First-principles data

Calculations on V_Si near the Al2O3/4H-SiC(0001) interface (Al2O3 on Si-face 4H-SiC(0001), interface 1, 5.9 Å deep in the 4H-SiC, site with 4 C neighbours) with TASK (remark: one site in one model; the defect moves or rebonds away from this site; the same calculation in HSE06 missed its lab check) yield an effective correlation energy U (charge +1) of 0.74 eV, an effective correlation energy U (charge 0) of -0.80 eV and an effective correlation energy U (charge -1) of 0.98 eV.
Calculations on V_Al near the interface of coherently strained Al0.25Ga0.75N on GaN(0001) (1.0 Å into the Al0.25Ga0.75N from interface 2, the N-face (000-1) of GaN against Al0.25Ga0.75N, site bonded to 4 N) with HISS (remark: one site in one model; the same calculation in HSE06 missed its lab check) yield an effective correlation energy U (charge -1) of 0.60 eV and an effective correlation energy U (charge -2) of 0.43 eV.